Simulation summary

When YAuPb (space group P63/mmc) is calculated with HSE06 hybrid DFT, the wavenumber of the lowest-lying optical phonon at the Brillouin zone centre (negative if imaginary) is -102.1 cm^-1.
We ran MACE-MPA-0 (machine-learned potential) on CaCu2GaY (space group Imm2) and found that its wavenumber of the lowest-lying optical phonon at the Brillouin zone centre (negative if imaginary) is 73.64 cm^-1.
We ran PET-OMat-S+D3(BJ) (machine-learned potential) on HfS2Se2Sn (space group P-3m1) and found that its wavenumber of the lowest-lying optical phonon at the Brillouin zone centre (negative if imaginary) is 11.35 cm^-1.
When BaGe2Ni (space group R-3m) is calculated with MACE-MPA-0 (machine-learned potential), the wavenumber of the lowest-lying optical phonon at the Brillouin zone centre (negative if imaginary) is 87.99 cm^-1.
When LiPt2Zr (space group P4/mmm) is calculated with DFT (PBEsol), the wavenumber of the lowest-lying optical phonon at the Brillouin zone centre (negative if imaginary) is 105.6 cm^-1.
We ran PET-OMat-S (machine-learned potential) on FeMo4 (space group I4/m) and found that its wavenumber of the lowest-lying optical phonon at the Brillouin zone centre (negative if imaginary) is 144.7 cm^-1.
When L10 NiFe (space group P4/mmm) (+0.75% uniaxial strain along [110]) is calculated with DFT (PBEsol), the wavenumber of the lowest-lying optical phonon at the Brillouin zone centre (negative if imaginary) is 210.6 cm^-1.
When C18H8N4O2 (space group C2/m) (at 1 GPa) is calculated with HSE06+D3(BJ), the wavenumber of the lowest-lying optical phonon at the Brillouin zone centre (negative if imaginary) is 54.65 cm^-1.
When 2H-SZn is calculated with AM05, the wavenumber of the lowest-lying optical phonon at the Brillouin zone centre (negative if imaginary) is 70.57 cm^-1.
We ran DFT (PBEsol) on BiCa2MgSb (space group Cmc2_1) and found that its wavenumber of the lowest-lying optical phonon at the Brillouin zone centre (negative if imaginary) is 44.80 cm^-1.
We ran PET-OMat-S+D3(BJ) (machine-learned potential) on MgMn2O8 (space group P-3m1) and found that its wavenumber of the lowest-lying optical phonon at the Brillouin zone centre (negative if imaginary) is -60.94 cm^-1.
When Ba2GaNbO6 (space group P4/mmm) (-2.4% uniaxial strain along [100]) is calculated with MACE-MPA-0 (machine-learned potential), the wavenumber of the lowest-lying optical phonon at the Brillouin zone centre (negative if imaginary) is -120.5 cm^-1.
We ran EAM (force field) on W2CoPt9 (space group P4/mmm) and found that its wavenumber of the lowest-lying optical phonon at the Brillouin zone centre (negative if imaginary) is 47.29 cm^-1.
We ran MACE-MPA-0 (machine-learned potential) on Co2Fe4MnNi (space group I4/mmm) and found that its wavenumber of the lowest-lying optical phonon at the Brillouin zone centre (negative if imaginary) is 79.75 cm^-1.
We ran SevenNet-l3i5+D3(BJ) (machine-learned potential) on bromoform (CHBr3) (space group P6_3) (at 1.5 GPa) and found that its wavenumber of the lowest-lying optical phonon at the Brillouin zone centre (negative if imaginary) is 28.66 cm^-1.
When ordered CaIn0.8Al0.2 (space group P4/mmm) is calculated with DFT (PBEsol), the wavenumber of the lowest-lying optical phonon at the Brillouin zone centre (negative if imaginary) is 49.87 cm^-1.